[r2SCANh] Ba12MoSn4P11 (P1): calculated minimum vertical gap between the valence and conduction bands = 0.93 eV, ρ_calc = 4.74 g/cc, energy relative to competing phases = 152 meV/atom
[r2SCAN+rVV10] Ga10Zn3As4Te12 (No. 218): ρ_calc = 5.63 g/cc, energy relative to competing phases = 10 meV/atom, atomisation energy per atom = 3.11 eV atom⁻¹
[r2SCAN meta-GGA] MoPd (P4/nmm), no spin: atomic volume = 15 A^3/atom
[r2SCAN+rVV10] SnPbRb4Ge2 (No. 82): energy relative to competing phases = 6 meV/atom
[r2SCAN meta-GGA] Ta2Zn2Cd2O9 (No. 165): net magnetic moment μ = 0.0 Bohr magnetons per atom
[r2SCAN meta-GGA] W4VGe3(001) surface (No. 140): surface energy γ = 1.9 J m-2
[r2SCAN meta-GGA] Cu4Ru2Ba2P5 (No. 107): ρ_calc = 6.19 g/cc, energy relative to competing phases = 55 meV/atom, atomisation energy per atom = 4.44 eV atom⁻¹, Fermi-level density of states = 0.49 per eV per atom
[r2SCAN+rVV10] Ba7CuBi2 (Cmc21): heat of formation = -0.6 eV atom⁻¹
[r2SCAN meta-GGA] tritin tetroxide (Sn3O4) (No. 14): ρ_calc = 6.07 g/cc, energy relative to competing phases = 40 meV/atom, atomisation energy per atom = 4.58 eV atom⁻¹
[the study of doping limits (r2SCAN+rVV10, against HSE06's band edges)] Si13Se2 (No. 115): p-type dopability limit above the valence band edge = -1.01 eV, n-type doping limit below the conduction band minimum = -0.62 eV
[r2SCAN+rVV10] cubic gallium arsenide: ρ_calc = 5.34 g/cc, energy relative to competing phases = -441 meV/atom, atomisation energy per atom = 3.49 eV atom⁻¹ [observed: density = 5.317 g/cm³ (zincblende, 300 K), cohesive energy = 155 kcal/mol (zincblende)]
[r2SCAN+U, at the ground state's structure] Al2BeGd2CaSi2O12 (No. 142): estimated energy separation from the Ce³⁺ 5d state to the conduction band minimum = 0.61 eV
[r2SCAN meta-GGA] GaMoTaB3(010) surface (No. 63): surface energy γ = 1.2 J m-2
[r2SCAN meta-GGA] Re2Ta2AgO12 (No. 5): heat of formation = -2.1 eV atom⁻¹
[r2SCAN meta-GGA] NaZrPd6 (P4/mmm), interstitial He: He binding energy (one added atom) = -2.04 eV, volume change on inserting one He atom = 9.5 Å3, Δμ_tot of the cell upon incorporation of a single He atom = 0.00 μ_B
[r2SCAN meta-GGA] Pb2Sc(11-21) surface (No. 180): surface energy γ = 0.6 J m-2
[DFT-LDA] Sc4Zr2Cu8Be12Zn3 (I4/mmm), (101) surface: surface energy γ = 2.3 J m-2
[r2SCAN meta-GGA] NbLi5O5(010) surface (No. 12): surface energy γ = 0.6 J m-2
[r2SCAN meta-GGA] Zr3Mg2N5 (No. 139): ρ_calc = 5.67 g/cc, energy relative to competing phases = 21 meV/atom, atomisation energy per atom = 6.11 eV atom⁻¹, Fermi-level density of states = 0.13 per eV per atom
[the study of adsorption in BEEF-vdW (on RPBE's structures)] dinickel boride (Ni2B) (No. 140), (211) facet, slab: large: σ_BEEF-vdW(ΔE_ads(H)) = 0.08 eV
[r2SCAN meta-GGA] In4Pt2Zr5(210) surface (No. 58): surface energy γ = 1.6 J m-2
[r2SCAN meta-GGA] HgZn2Si3As6 (I212121): atomic volume = 22 A^3/atom
[HSE06+D3] AlMg2CuTe4 (No. 82): calculated band-gap energy = 2.7 eV
[PET-MAD, on structures that it relaxed and DFT didn't] CuGe2N3(110) surface (No. 36) (remark: on (110), nearest to Ge and N): dissociation barrier of adsorbed NH3 (MLIP, on MLIP-relaxed structures) = 0.21 eV, transition-state energy for NH3 dissociation (MLIP energies and geometries) = -1.41 eV, E_ads(dissociated NH3, adjacent fragments, MLIP//MLIP) = -2.04 eV